formula  symmetry  system  theory  net magnetic moment [μB per atom]
B2 HfCo  Pm-3m  on the lattice of HfRu  WC  0.4